| Crystal | Space group | Case | Theory | Formation enthalpy [eV per atom] | measured |
|---|---|---|---|---|---|
| Na2Li6Ti12B32Cl | R-3m | - | DFT (r2SCAN) | -0.87 | - |
| Zn23SiSe18S6 | Cm | - | r²SCAN+rVV10 | -0.80 | - |
| Li8Ti16B40H2Cl | R-3m | - | DFT (r2SCAN) | -0.91 | - |
| NaZr2Ta4Bi2 | I4/mmm | - | DFT (r2SCAN) | -0.14 | - |
| Ca5V3O13 | P1 | - | r²SCAN+rVV10 | -3.07 | - |
| Tl2W2O7 | P21/c | - | r²SCAN+U+rVV10 | -1.92 | - |
| Sr4Zn3Al3Si17 | R3c | - | DFT (r2SCAN) | -0.17 | - |
| SrNdGaO4 | Aem2 | - | HSEsol | -2.89 | - |
| NaP | P212121 | NM calculation | DFT (r2SCAN) | -0.51 | - |
| MgFeO2 | P21/c | - | r²SCAN+U | -2.23 | - |
| Y3BiO6 | R-3 | - | r²SCAN+rVV10 | -3.20 | - |
| Tl2S | R3m | - | vdW-DF-cx | -0.31 | Tl2S (R-3): formation enthalpy -97.1 kJ/mol, or -0.335 eV/atom (298 K) |
| Sr6Mn2TiGe3O18 | Pmmm | - | DFT (r2SCAN) | -2.66 | - |
| PbGaF7 | P21 | - | DFT (r2SCAN) | -2.40 | - |
| Zr(TeO3)2 | P21/c | - | DFT (r2SCAN) | -1.93 | - |
| MnTiN2 | Pna21 | - | hybrid DFT (HSE06) | -1.15 | - |
| CaLaNiTaO6 | Pc | - | r²SCAN+U | -3.11 | - |
| Tl2Ti4O9 | C2/m | - | r²SCAN+rVV10 | -2.87 | - |
| wurtz-stannite Li2CdSnS4 | - | - | HSE06+D3 | -1.01 | - |
| HfZrO2S2 | Pmma | - | hybrid DFT (HSE06) | -2.66 | - |
| BaNi2P4 | Cccm | - | DFT-PBEsol | -0.73 | - |
| RbKAl2Ta2O6F6 | Cm | - | DFT (r2SCAN) | -3.36 | - |
| Ti9GeS16 | C2/m | - | DFT (r2SCAN) | -1.47 | - |
| CaPtAs | I41md | - | DFT (r2SCAN) | -1.16 | - |
| Ba5P3 | R-3m | NM calculation | r²SCAN+rVV10 | -1.02 | - |
| In4SnSe2S6 | Cm | - | DFT (r2SCAN) | -0.66 | - |
| KMg2BiSe | Pnma | - | HSE06+D3 | -0.90 | - |
| MoZn4In7Sn4Sb15Cl | P1 | - | r²SCAN+rVV10 | -0.10 | - |
| YbNiInGa | Pnma | - | DFT (r2SCAN) | -0.52 | - |
| Ba2ZrNbO6 | P-6m2 | - | DFT (r2SCAN) | -3.25 | - |
| Ca2As2O7 | Fd-3m | - | hybrid DFT (HSE06) | -1.92 | - |
| CdAl3Sb3Te | Pmm2 | - | DFT (r2SCAN) | -0.32 | - |